DFT results

Compound	Case	Method	Remark	Result
clean (111) facet of Cu	reaction Ru(tmm)(CO)3 → Ru(CO)3* + tmm* (Ru(tmm)(CO)3 = tricarbonyl(trimethylenemethane)ruthenium) at a full inhibitor layer of p-toluidine (bound by toluidine → C7H8N* + ½ H2; 4.0 per nm²), less one molecule per cell,, 1.48 nm² cell	optB88-vdW//r2SCAN+rVV10	not checked against measurements; from a constrained structure, not a true saddle; the inhibitors move aside, over an unknown barrier; the top may be a constrained point on the way into the layer	apparent activation energy relative to the separated reactants 0.32 eV; transition-state energy relative to the adsorbed state 1.11 eV; ΔE_TS, inhibited minus uninhibited surface, each at its best site 0.42 eV
amorphous SiO2 with 4.1 OH/nm²	reaction Mo(CO)6 → Mo(CO)5* + CO at a full inhibitor layer of octylphosphonic acid (bound by OctPO3H2 + OH* → PC8H18O3* + H2O; 4.1 per nm²), less one molecule per cell,, 1.45 nm² cell	HSE06-D3(BJ)//r2SCAN+rVV10	not checked against measurements; an unconfirmed saddle; one patch of a glass that a learned potential made; the reference layer relaxed to a lower form; the slab has a lower form	apparent activation energy relative to the separated reactants 1.56 eV; transition-state energy relative to the adsorbed state 2.07 eV; ΔE_TS, inhibited minus uninhibited surface, each at its best site 1.31 eV
clean (0001) facet of Ru	reaction [C6H17N2Si]* + HfCp2Me2 → Me* + [C6H17N2Si]Hf(C5H5)2Me* (HfCp2Me2 = bis(cyclopentadienyl)dimethylhafnium) at a full inhibitor layer of bis(dimethylamino)dimethylsilane (bound by SiMe2(NMe2)2 → SiC6H17N2* + ½ H2; 1.9 per nm²), 1.57 nm² cell	optB88-vdW//r2SCAN+rVV10	not checked against measurements; an unconfirmed saddle	apparent activation energy relative to the separated reactants 1.53 eV; transition-state energy relative to the adsorbed state 2.34 eV
clean (110) facet of W	reaction [C6H5N]H* + Hf(OiPr)4 → [C6H5N]Hf(OiPr)3* + iPrOH (Hf(OiPr)4 = tetraisopropoxohafnium) at a full inhibitor layer of aniline (bound by aniline → C6H6N* + ½ H2; 2.7 per nm²), 1.48 nm² cell	rev-vdW-DF2//r2SCAN+rVV10	not checked against measurements; an unconfirmed saddle	apparent activation energy relative to the separated reactants -0.09 eV; transition-state energy relative to the adsorbed state 1.08 eV
amorphous HfO2 with 6.7 OH/nm²	reaction O-H* + HfCl4 → O-HfCl3* + HCl at a full inhibitor layer of trichloro(propyl)silane (bound by Si(nPr)Cl3 + H* → SiC3H7Cl2* + HCl; 2.5 per nm²), less one molecule per cell,, 1.19 nm² cell	ωB97M-V//r2SCAN+rVV10	not checked against measurements; one patch of a glass that a learned potential made	apparent activation energy relative to the separated reactants -1.09 eV; transition-state energy relative to the adsorbed state 1.07 eV; ΔE_TS, inhibited minus uninhibited surface, each at its best site 0.51 eV; reaction energy to the adsorbed products, relative to the separated reactants -1.41 eV; reaction energy including product desorption, relative to the separated reactants -1.13 eV
clean TiN (100) facet	reaction MoCl5 → MoCl4* + Cl* at a full inhibitor layer of phenylphosphonic acid (bound by PhPO3H2 → PC6H6O3* + ½ H2; 4.5 per nm²), less one molecule per cell,, 1.78 nm² cell	r2SCAN+rVV10	not checked against measurements; from a constrained structure, not a true saddle; the top may be a constrained point on the way into the layer	apparent activation energy relative to the separated reactants -1.53 eV; ΔE_TS, inhibited minus uninhibited surface, each at its best site 4.10 eV